First-principles data

- CaIn2Ga2 (I4/mmm), neutral Ca self-interstitial, 25-atom supercell, referenced to the pure elements: HSE06 (remark: doubtful: it includes the strain energy of another functional's geometry) formation energy 1.83 eV
- ordered Sr0.5Ca0.5I2 (P2/m), sheet, 2 monolayers: HISS+SOC calculated smallest direct gap 5.054 eV
- Ce3InC (R-3m), Hg substituting for In, 1 out of 7: PBEsol lattice constant a 6.934 Å, lattice constant c 8.489 Å, mean distance from the doped site to its 12 nearest neighbours 3.460 Å, change in volume per atom -0.349 %
- Ca2MnSbO6 (P21/m), Zn substituting for Mn, 1 in 4: HSE06 (remark: not the ground state; doubtful: the cell isn't fully relaxed) calculated widest gap near the Fermi level 0.520 eV, calculated gap between filled and empty levels 0.000 eV, net spin moment of the cell 11 μB, largest spin moment on one atom 3.644 μB
- Mg2ZrO4 (C2/m): HSE06+BSE binding energy of the lowest direct exciton 0.889 eV, refractive index at 589 nm with excitons 1.930
- (100)-oriented CaRhNiSi2 surface (I-4m2), 7.9-Å-thick slab: r2SCAN+rVV10 density of states within about 0.2 eV of the Fermi level 0.649 states/eV per atom
- FeCuAl (P4/nmm): r²SCAN magnetic moment 0.78 μB per atom
- (110)-oriented ZrV2Ru3 surface (P4/mmm), 4.2-Å-thick slab: LDA work function 4.12 eV
- Hf6N2O (P-31m), P substituting for N, 1 in 6: HSE06 density of states within about 0.4 eV of the Fermi level 0.457 states/eV per atom
- TaPtSe3Te (Cm), sheet, 1L nanosheet: r2SCAN+D3(BJ) formation energy -0.42 eV per atom
- GeSb4S7 (P2_1/m), Pb substituting for Ge, 1 out of 4: r2SCAN+rVV10 lattice constant a 11.31 Å, lattice constant b 3.832 Å, lattice constant c 14.07 Å, mean distance from the doped site to its 3 nearest neighbours 2.872 Å, change in volume per atom 0.955 %
- Hf5RuZn4 (P4/mmm): PBEsol calculated gap between filled and empty levels 0.000 eV
- Cr3Ge (Pm-3n), Sn substituting for Ge, 1 in 8: r²SCAN lattice constant a 4.574 Å, mean distance from the doped site to its 12 nearest neighbours 2.632 Å, change in volume per atom 1.861 %
- Nb7ReRh8 (Fmmm), close pair: CHGNet 0.3.0 (machine-learned potential) interaction energy of the pair (negative for attraction) 0.212 eV
- rhombohedral molybdenum diboride, Sn substituting for Mo, 1 out of 8: r²SCAN substitution energy 5.36 eV
- (11-20)-oriented SrCa2Mg2Ga2 surface (R-3m), 7.3-Å-thick slab: HSE06 calculated band gap 0.00 eV